Compound & Space group & Method & Cell parameter a [Å] & b lattice parameter [Å] & c-axis lattice parameter [Å] & Mass density [g cm⁻³] & ⟨dNN⟩ [Å] & Minimum interatomic distance [Å] \\
\hline
ordered Mg0.5Zn0.5O & Pmc21 & DFT-PBE & 3.305 & 5.677 & 5.233 & 4.116 & 1.988 & 1.980 \\